Computed values

cubic Cu3Sn in Pm-3m, No. 221 was studied in r2SCAN, where its energy of formation equals 0.1 eV per atom. Experimentally, Cu3Sn (ε) has a formation enthalpy of -33 kJ/mol (298 K).